* alpha-thorium disilicide(110) surface, 5.8 Å slab: r2SCAN+SOC vacuum work function 3.67 eV
* tetragonal cerium oxytelluride(101) surface [I4/mmm], 3.9 Å slab: PBE+D3(BJ) vacuum work function 1.87 eV
* B19 IrMo(001) surface [Pmma], 4.8 Å slab: DFT-PBEsol vacuum work function 5.28 eV
* CdSiP2 [R3m], (11-20) surface, 5.9 Å film: revPBE vacuum work function 5.08 eV
* Ru2Rh [C2/c], (001) surface, 6.4 Å film: DFT (LDA) vacuum work function 5.42 eV
* triclinic copper metavanadate(100) surface, 13.3 Å slab: vdW-DF-C09 vacuum work function 6.20 eV
* δ-WN [P-6m2], (11-20) surface, 10.0 Å film: WC vacuum work function 4.54 eV [expt.: WN (phase not stated): work function = 5 eV]
* trigonal NiSeTe(11-20) surface [P3m1], 5.6 Å slab: WC (remark: doubtful: the result may owe much to the strain of another method's geometry) vacuum work function 4.78 eV
* hexagonal N2NbTa(11-20) surface [P-6m2], 4.4 Å slab: DFT-PBEsol vacuum work function 4.16 eV
* K2PdF4 [I4/mmm], (001) surface, 19.2 Å film: revPBE vacuum work function 3.11 eV
* tetragonal Ni2Sc2Sn(100) surface [P4/mbm], 7.0 Å slab: DFT-r2SCAN vacuum work function 3.45 eV
* B2FeNi, (010) film, approximately 9 Å thick, indexed in the ordered unit cell, with Pd on the outermost Fe sites: DFT (LDA) vacuum work function 5.40 eV
* ZrS, (10-10) film, about 12 Å thick: DFT-r2SCAN vacuum work function 3.73 eV
* orthorhombic C3Nb2Ta(001) surface [Immm], 19.0 Å slab: DFT-PBE vacuum work function 3.83 eV
* Mo2AsP [Pmc21], (010) surface, 6.4 Å film: DFT (LDA) vacuum work function 3.76 eV
* bcc Fe [Im-3m], (001) surface, 12.6 Å film: DFT-PBEsol vacuum work function 4.04 eV [expt.: work function = 4.4 eV ((001) face, approximate value)]
* HfTiN [Cmmm], (010) surface, 3.7 Å film: DFT-r2SCAN vacuum work function 3.77 eV
* hexagonal HfNi2Sb(10-10) surface [P63/mmc], 7.3 Å slab: DFT-PBE vacuum work function 3.92 eV
* WMo2 [P-3m1], (0001) surface, 10.9 Å film: DFT (LDA) vacuum work function 4.29 eV
* orthorhombic titanium monosilicide(100) surface [Cmmm], 5.4 Å slab: DFT-PBE vacuum work function 3.90 eV
* orthorhombic Ag3Pd(100) surface [Pnnm], 10.0 Å slab: DFT-PBE vacuum work function 4.56 eV
* orthorhombic BiGaNi2(100) surface [Pmn21], 8.1 Å slab: DFT (LDA) vacuum work function 4.61 eV
* B1 cerium monosulfide(110) surface, 10.1 Å slab: DFT-PBE vacuum work function 2.43 eV [expt.: CeS (phase not stated): work function = 3.95 eV (1700 K, thermionic emission)]
* monoclinic Co2GeSi(100) surface [P21], 8.9 Å slab: DFT-PBEsol vacuum work function 4.59 eV
* silicon phosphide, Se_P (site 3 of 3) in a sheet, 1 out of 18: DFT-PBE (remark: doubtful) vacuum work function 3.97 eV
* hexagonal AlNb(11-20) surface [P-6m2], 8.8 Å slab: DFT-PBE vacuum work function 3.76 eV
* tetragonal IrRe3(100) surface [I4/mmm], 7.7 Å slab: DFT-PBE vacuum work function 4.98 eV
* InBi [P4/nmm], (100) surface, 7.4 Å film: DFT-PBE vacuum work function 3.98 eV
* orthorhombic platinum silicide(001) surface, 11.8 Å slab: DFT-PBEsol vacuum work function 4.77 eV [expt.: PtSi (Pnma): work function = 4.97 eV]
* orthorhombic Ag3Sb(100) surface [Pmmn], 9.6 Å slab: DFT-PBEsol vacuum work function 4.40 eV
* dhcp potassium(10-10) surface [P63/mmc], 4.1 Å slab: DFT-PBEsol vacuum work function 2.36 eV [expt.: K (A2 (bcc), Im-3m): work function = 2.25 eV (photoelectric)]
* Al2Cu, (101) film, around 8 angstroms thick, outermost copper swapped out for ruthenium: DFT-PBEsol vacuum work function 4.71 eV